Formula	Space group	System	experiment	Theory	Remark	Result
triclinic AgSbS2	P-1, no. 2	neutral Sb monovacancy (V_Sb), 32-site supercell, all Δμ = 0 relative to the elemental phases	-	GGA-PBEsol	-	defect formation enthalpy ΔH_f 1.91 eV
tetragonal FeNi5	P4/mmm, no. 123	-	-	WC	-	N(E) within ~0.2 eV of E_F 1.306 states/eV per atom; spin polarization P close to the Fermi level -71.45 %; largest local magnetic moment (spin contribution) 2.591 μ_B
MgCd2STeSe	C2/c	-	-	TASK	doubtful	m_h* (harmonic average over directions) 0.432 m_e
orthorhombic MgSeO4	Pnma, no. 62	O-site P (P_O) (site 3 of 3), substitution level 1/32	-	r²SCAN	-	net spin magnetisation per cell 1 μ_B; largest local magnetic moment (spin contribution) 0.405 μ_B
Mo3VSe3Te5	P3m1	-	-	PBEsol+DMFT	-	max. long-lived d moment (PM state) 0.804 μ_B; highest instantaneous on-site magnetic moment of the d electrons 1.995 μ_B
monoclinic Ge7Si2C3	Cm, no. 8	neutral C monovacancy (V_C) (site 2 of 3), simulation box of 36 atoms	-	LDA	-	N(E) within ~0.4 eV of E_F 0.164 states/eV per atom
anti-CdI2-type Ti2O	-	-	a = 2.959, c = 4.845 Å (hexagonal), density = 5 g/cm³ (hexagonal, X-ray density)	r²SCAN	-	a-axis length 2.955 Å; lattice parameter c 4.826 Å; density 5.084 g/cm3; average nearest-neighbor distance 2.145 Å; Ti–neighbour distance averaged over the 3 closest atoms 2.145 Å
Mg2ScTaO6	R3	neutral Sc vacancy, 40-atom cell	-	TASK	-	net spin magnetisation per cell 3 μ_B; largest local magnetic moment (spin contribution) 0.686 μ_B
orthorhombic Mo3RuIrPt	Amm2, no. 38	neutral Ru monovacancy (V_Ru) (site 2 of 2), 36-site supercell, all Δμ = 0 relative to the elemental phases	-	N12	doubtful: it includes the strain energy of another functional's geometry	defect formation enthalpy ΔH_f 3.49 eV
rhombohedral YLuSc2O6	R3, no. 146	neutral Sc monovacancy (V_Sc) (site 2 of 2), 40-site supercell, all Δμ = 0 relative to the elemental phases	-	GGA-PBEsol	-	defect formation enthalpy ΔH_f 13.66 eV
trigonal In5GaP5As	P3m1, no. 156	P-site Ge (Ge_P) (site 4 of 5), substitution level 1/20	-	r²SCAN	-	substitution energy 1.55 eV
RuCo2NiAl4	P4/mmm	Mn substituting for Ru, 1 in 4	-	GGA-PBEsol	-	N(E) within ~0.4 eV of E_F 0.490 states/eV per atom; spin polarization P close to the Fermi level -12.40 %; net spin magnetisation per cell 2.278 μ_B; largest local magnetic moment (spin contribution) 2.267 μ_B